InGaZnO4 with an amorphous structure, Zn atom (bonded to 5 O; 2.40 Å from the defect) at interstitial H (charge +1; as a hydroxyl; nearest metals Zn at 2.2 Å, Zn at 2.4 Å, Zn at 2.7 Å, In at 2.7 Å and In at 2.9 Å) | r2SCAN (remark: such values missed their lab check; a learned potential made the glass) | QCC C_Q for Zn-67: 20.6 MHz | quadrupolar asymmetry: 0.46